Computed values

PBEsol ΔSCF on r²SCAN geometries run on W(001)/orthorhombic Hf₀.₅Zr₀.₅O₂/W(001) stack, W atom (bonded to 8 W at 2.51 to 3.32 Å and 2 Hf at 3.04 to 3.53 Å; 2.0 Å from the defect's centre; in the electrode's outer plane that the polarization points towards) at an O vacancy (2.0 Å into the orthorhombic Hf0.5Zr0.5O2 from the electrode's outer plane that the polarization points towards) in a stack (remark: atoms' shifts narrowly missed their lab check; one small model of the interface) finished: EB(W 4f, with defect) − EB(W 4f, same atom without defect) = -0.23 eV, initial-state W 4f binding energy shift relative to the same atom in the defect-free structure = -0.23 eV, screening part of the defect-induced W 4f core-level shift (same atom, with vs. without the defect) = 0.00 eV
HSE06 ΔSCF on r²SCAN geometries run on m-hafnium(IV) oxide, tungsten-aluminum pair (W_Hf–Al_Hf), charge +1, atom: W with 7 O at 1.88 to 2.28 Å, part of the defect (remark: such values missed their lab check, which had only other elements) finished: W 4f core-level shift with respect to W_Hf in the +2 charge state = -0.47 eV